Relaxed structures from a DFT study of these cases:
- bulk wurtzite ZnO; stress-free
- bulk bcc Ta; stress-free
- a shorted capacitor of wurtzite ZnO (0001) between Ta(110) electrodes; 8 cation planes thick, bcc Ta strained to fit the film, single domain

They can include metastable forms, forms that only their symmetry keeps from distorting, and reference structures, such as a clean host or a free molecule. Many lattices were held, and may come from another functional. Learned potentials proposed many of the starting structures, and made any amorphous part.

A periodic stack of film and electrode (40 O, 30 Ta and 40 Zn atoms), relaxed in r2SCAN+rVV10 with its third lattice vector free:
110
Lattice="0 5.5898 0 -8.0682 2.7949 0 0.1689 -0.5924 32.7329" pbc="T T T"
Zn -1.845 2.989 0.043
Zn -0.748 5.757 0.034
Zn -4.24 2.361 0.145
O -6.362 5.617 1.678
O 0.007 0.052 1.797
O -4.766 2.78 1.946
O -1.534 2.833 1.933
O -3.179 5.589 1.992
Zn -6.418 3.756 2.411
Zn -7.944 6.563 2.448
Zn -1.583 0.969 2.614
Zn -3.169 3.746 2.646
Zn -4.809 6.489 2.614
O -6.396 3.745 4.395
O -7.977 6.537 4.419
O -1.54 0.95 4.548
O -4.789 6.522 4.547
O -3.154 3.734 4.581
Zn -7.976 2.794 5.128
Zn -4.811 2.817 5.145
Zn -1.503 2.825 5.166
Zn -6.412 5.571 5.152
Zn -3.158 5.611 5.197
O -7.991 2.806 7.093
O -4.785 2.818 7.108
O -1.522 2.813 7.128
O -6.395 5.598 7.11
O -3.148 5.611 7.153
Zn -3.156 3.729 7.745
Zn -4.78 6.541 7.743
Zn -1.523 0.948 7.775
Zn -6.395 3.741 7.773
Zn -7.989 6.55 7.782
O -1.51 0.96 9.75
O -6.377 3.748 9.733
O -3.143 3.744 9.715
O -4.759 6.545 9.71
O -7.981 6.562 9.746
Zn -3.145 5.612 10.336
Zn -7.972 2.823 10.419
Zn -4.757 2.814 10.353
Zn -1.53 2.833 10.371
Zn -6.365 5.614 10.356
O -4.759 2.822 12.317
O -6.365 5.613 12.317
O -3.154 5.623 12.308
O -7.961 2.828 12.403
O -1.535 2.856 12.351
Zn -1.557 0.975 12.915
Zn -6.32 3.783 13.002
Zn -3.176 3.773 12.982
Zn -7.956 6.521 12.98
Zn -4.763 6.558 12.975
O -1.524 0.992 14.899
O -3.222 3.78 14.944
O -4.792 6.531 14.911
O -6.331 3.792 14.994
O -7.933 6.537 14.981
Zn -7.97 2.844 15.306
Zn -1.548 2.876 15.496
Zn -3.181 5.654 15.635
Zn -4.786 2.783 15.773
Zn -6.323 5.612 15.848
O -1.751 3.077 17.459
Zn -3.287 1.733 17.573
Zn -2.42 4.908 17.822
Zn -6.113 7.298 17.862
Zn -6.168 4.256 18.359
Zn -0.161 2.967 18.538
O -1.121 5.543 19.394
O -3.418 1.607 19.527
O -3.374 4.349 19.604
Ta -7.4 2.599 20.389
Ta -4.447 3.029 20.744
Ta -1.718 1.432 20.776
Ta -4.262 5.75 20.783
Ta -1.723 4.165 20.868
Ta -7.059 5.256 20.859
O -5.812 7.054 20.908
Ta -0.364 0.499 23.078
Ta -3.056 2.322 23.146
Ta -5.741 4.212 23.122
Ta -5.777 7.013 23.07
Ta -0.377 3.289 23.156
Ta -3.05 5.117 23.173
Ta -7.097 2.381 25.432
Ta -7.077 5.175 25.433
Ta -1.699 1.4 25.506
Ta -4.405 3.304 25.464
Ta -1.708 4.206 25.49
Ta -4.398 6.104 25.477
Ta -0.349 0.49 27.822
Ta -0.361 3.286 27.825
Ta -5.756 4.268 27.773
Ta -5.746 7.07 27.789
Ta -3.044 2.367 27.899
Ta -3.043 5.161 27.879
O -3.048 2.363 30.004
O -3.056 5.178 29.965
Ta -7.077 2.384 30.138
Ta -7.079 5.18 30.14
Ta -4.578 3.753 30.318
Ta -4.612 6.49 30.304
Ta -1.499 1.021 30.43
Ta -1.516 3.81 30.452
O -5.489 2.352 31.529
O -7.802 3.805 31.549
O -7.793 6.55 31.532
Zn -5.641 5.041 32.558
Zn -3.061 4.879 32.691
